According to r2SCAN+rVV10, K2SrBe2H8 (space group R-3m) has a net magnetic moment of 0.0 μB/atom.